Calculated properties

| Compound | Space group | System | Method | Remark | Result |
|---|---|---|---|---|---|
| O₁₂Si₃Ti₂Zr | P1 | - | DFT (PBEsol) | doubtful: it includes the strain energy of another functional's geometry | E_f -2.97 eV per atom |
| HgS₂SeZn₂ | Imm2 | - | PET-OMAD-S (machine-learned potential) | - | lowest q = 0 optical phonon frequency ν_opt (minus sign if imaginary) 37.72 cm^-1 |
| Pd₂SSeTe₂ | P3m1 | N at the Se position (site 2 of 2), substituted fraction x = 1/6 | PBE+D3(BJ) | - | substitution energy E_sub 3.70 eV |
| ZrGeSi4N8 | Pm | - | HSE06@PBE | - | computed VBM–CBM gap 4.00 eV |
| C₃Ge₂Sn | Imm2 | (010) face, slab thickness 10.0 Å, H-passivated | HSE06@PBE | - | electron affinity 2.02 eV |
| BiSbTe3 | - | Sn substituting for Bi in a sheet, 1 in 4 | DFT (PBEsol) | - | workfunction 5.07 eV |
| Au₂GeNa₂Pb | Cm | - | DFT (r2SCAN) | - | D(E) averaged from about 0.4 eV below to about 0.4 eV above EF 0.273 states/eV per atom |
| GeN₈Si₃Sn₂ | Pm | neutral N-site vacancy (site 2 of 8), 28-atom supercell | DFT (PBE) | doubtful | net spin magnetic moment per cell 0.458 Bohr magnetons; max. atomic spin moment ms 0.037 Bohr magnetons |
| N₆NbTi₅ | P3̄m1 | - | DFT (r2SCAN) | - | D(E) averaged from about 0.4 eV below to about 0.4 eV above EF 0.420 states/eV per atom |
| CdHg3I5Br3 | Pmm2 | - | DFT (LDA) | - | cell volume per atom 35.2 Å^3/atom |
| AlGaN₆Sc₄ | Cm | - | DFT (PBEsol) | - | orientationally averaged effective hole mass (harmonic average) 0.478 mₑ; enthalpy of mixing ΔH_mix from the C2/m end members Sc₅GaN₆ and Al₅GaN₆ 41.40 meV atom⁻¹ |
| AlAs₂Ga₂P | Cm | - | SCAN | doubtful: it includes the strain energy of another functional's geometry | E_f -0.48 eV per atom |